DFT results

Formula	Symmetry	Case	Theory	Remark	Result
C3Mo2Ta	P-6m2	-	r2SCAN	-	electronic DOS in a window of about ±0.4 eV centered on the Fermi energy 0.381 states/eV per atom
NiCoS2	P-3m1	(10-10) surface, 11.6 Å film	PBEsol	-	surface energy σ 0.6 J m⁻²
InGaSc2O6	R3	-	PBEsol	doubtful	hole effective mass (harmonic mean over directions) 1.436 m_e
C3HfNbTa	Imm2	(010) facet, 9.0 Å slab	rev-vdW-DF2	-	electronic DOS in a window of about ±0.2 eV centered on the Fermi energy 0.239 states/eV per atom
Ge2HfO8Zr	I-4	O_i[0], cell size N_atoms = 24	HSE06@PBE	-	calculated maximum gap around the Fermi energy 6.091 eV; calculated HOMO-LUMO energy gap ΔEHL 6.091 eV
thortveitite-type Cd2As2O7	C2/m	(110) surface, 10.9 Å film	HSE06@PBE	-	calculated minimum direct energy gap 3.931 eV
lithium metaniobate	-	(0001)-oriented slab, thickness ≈ 9 Å	PW91	-	valence band maximum below the vacuum level 6.8 eV
MoSi2Ti	P2_1/m	-	SevenNet-0 (machine-learned potential)	-	average volume per atom 14 A^3/atom
AlGa2InO6	R3	-	PBE	doubtful	hole effective mass (harmonic mean over directions) 1.683 m_e
PdPt3Si2	C222	In_Pd, 1 out of 4	PBE	-	electronic DOS in a window of about ±0.4 eV centered on the Fermi energy 0.376 states/eV per atom
α-cristobalite germanium(IV) oxide	P4_12_12	(001) facet, 12.6 Å slab	SevenNet-0 (machine-learned potential)	-	surface energy σ 1.3 J m⁻²
Ti6BSi2	P-62m	-	PET-OMAD-S (machine-learned potential)	-	heat of formation -0.7 eV per atom